Task: estimate the r²SCAN result for InGaCdO4 (R3m).
Answer: calculated energy gap 1.18 eV